DFT results

compound & symmetry & case & theory & remark & result \\
\hline
the reaction Al(N(CH3)2)2(Cp)* → Al(N(CH3)2)2* + (Cp)* on Al-terminated NiAl(100) & - & - & RPBE//rev-vdW-DF2 & an adsorbate's ring lies on the surface, and has nearly left its metal & activation barrier from the adsorbed reactant 0.69 eV \\
MgF$_2$ (110) & - & ligand transfer F* + HBr → Br* + HF, which hands Br to a top Mg atom (originally bonded to 5 F), surface area of 1.58 nm² per cell & HSE06-D3(BJ)//r2SCAN+rVV10 & not checked against measurements & adsorption energy before reaction (negative if bound) -0.83 eV \\
a shorted capacitor of polar (Pca21) HfO2 (001) between Si-ended MoSi2(001) electrodes & - & 8 cation planes thick, tetragonal MoSi2 strained to fit the film, abrupt single-domain model, polarization counted from cubic fluorite & PBEsol on r2SCAN+rVV10 geometries & the same calculation in r2SCAN+rVV10 missed its lab check; includes any change in the interface's bonding & change in the electron barrier on polarization switching (pointing away from the electrode minus toward it) -0.91 eV \\
host La-O bond close to the interface of an amorphous La$_2$O$_3$ film on amorphous SiO$_2$ & - & 0.1 Å into the amorphous SiO2 from interface 1, total charge 0, reaction: La-O + H2O → La-OH + H-O & r2SCAN & one path at one site in one model; the bonds that change differ from those named; an end point may not be fully relaxed; not checked against measurements & energy of the initial state relative to the neutral site alone and H2O in the gas -0.73 eV; energy of the transition state relative to the neutral site alone and H2O in the gas 1.99 eV; energy of the final state relative to the neutral site alone and H2O in the gas 1.83 eV \\
amorphous Al$_2$O$_3$ with no surface termination & - & one impact of a neutral 50 eV Ar atom, perpendicular impact on a slab at 0 K, lateral offsets of 0.79 Å from O lying 0.6 Å below the uppermost host atom and 0.88 Å from Al lying 1.2 Å below it, depth negative above that atom & r2SCAN molecular dynamics & one trajectory, not a mean; a learned potential made the glass & depth of the projectile (at 0.8 fs) -2.62 Å; depth of the projectile (at 5 fs) -1.97 Å; depth of the projectile (at 9.2 fs) -1.32 Å; depth of the projectile (at 13.4 fs) -0.70 Å; depth of the projectile (at 19 fs) -0.03 Å; depth of the projectile (at 20 fs) 0.06 Å \\
clean (0001) surface of cobalt & - & C atom (bonded to 2 H and 2 C) of intact adsorbed EtCOOH, θ = 1.19 nm⁻² & r2SCAN on r2SCAN+rVV10 geometries & - & Bader charge of C (ground state) 0.06 e \\
ferroelectric o-phase (Pca21) ZrO$_2$ (111) layer between two grounded Ru (0001) contacts & - & 10-cation-layer monodomain film, sharp interfaces, hcp Ru electrodes strained to the film lattice, P referenced to cubic fluorite & RPBE on r2SCAN+rVV10 geometries & the same calculation in HSE06 missed its lab check & electron barrier (interface that the polarization points away from) 1.44 eV; electron barrier (interface that the polarization points toward) 1.66 eV; hole barrier (interface that the polarization points away from) 2.48 eV; hole barrier (interface that the polarization points toward) 2.26 eV \\
amorphous ternary oxide containing gallium and zinc in a mole ratio of 2 to 1 & - & O atom (bonded to 2 Ga and 1 Zn; 3.45 Å from the defect) at an O vacancy holding one H (charge +1; as H on metal; the missing O was bonded to 3 Ga; nearest metals Ga at 1.8 Å, Ga at 1.9 Å, Ga at 2.8 Å, Ga at 3.5 Å and Ga at 3.7 Å) & r2SCAN & such values missed their lab check; a learned potential made the glass; includes a lasting rearrangement of the glass & quadrupole coupling C_Q of ¹⁷O -5.28 MHz; field-gradient asymmetry η 0.82 \\
diamond-cubic Ge & Fd-3m & Cr on Ge's site, at the measured lattice, charge -1, spin 3/2, about C3v symmetry, nucleus: Cr with 4 Ge at 2.45 to 2.46 Å, part of the defect and with the most spin & PBEsol on HSE06 geometries & may be spin-contaminated; sensitive to the k-mesh & net spin on the atom (in its Voronoi cell) 3.212 electrons \\
W & Im-3m & Zr migration by the vacancy mechanism, path: the lowest for long-range travel, on W's site, paired with a vacancy of W & RPBE & the same calculation in PBEsol missed its lab check & lowest principal value of the saddle's elastic dipole less the ground state's orientation average (positive if it expands the crystal) -4.1 eV; middle principal value of the saddle's elastic dipole less the ground state's orientation average (positive if it expands the crystal) 3.1 eV; highest principal value of the saddle's elastic dipole less the ground state's orientation average (positive if it expands the crystal) 5.1 eV \\
monoclinic Ga$_2$O$_3$ & - & Sn–Mg defect pair (Sn$_{Ga}$–Mg$_{Ga}$), charge +1, spin 1/2, on the Ga site with 6 O at a mean 2.00 Å and the Ga site with 6 O at a mean 2.00 Å, about C1 symmetry, nucleus: O with 3 Ga at 1.84 to 1.96 Å, 3.03 Å from the atom with the most spin & HSE06 & - & isotropic ¹⁷O hyperfine coupling a -4.17 MHz; axial ¹⁷O hyperfine coupling b (A∥ = a + 2b) -4.22 MHz; quadrupole coupling eQVzz/h of ¹⁷O 4.71 MHz; field-gradient asymmetry η 0.44; net spin on the atom (in its Voronoi cell) 0.022 electrons; net s spin on the atom (in its PAW sphere) 0.001 electrons \\
wurtzite AlN & - & Mo substituting for Al, charge -1, spin 2, about C1 symmetry, nucleus: Mo with 4 N at 2.11 to 2.18 Å, part of the defect and with the most spin & DD-PBE0 on HSE06 geometries & transition-metal guests' couplings missed their lab check; the orbital term is left out, and may be large & isotropic ⁹⁵Mo hyperfine coupling a 53.5 MHz; axial ⁹⁵Mo hyperfine coupling b (A∥ = a + 2b) 8.76 MHz \\